First-principles data

Crystal & Symmetry & System & Functional & Theoretical band-gap energy [eV] \\
\hline
Cd2HgS3 & P3m1, No. 156 & - & DFT-PBEsol & 0.3 \\
La2Rh2Ag & P2/m & -2.4% biaxial strain in the (001) plane & DFT-HSE06 & 0.0 \\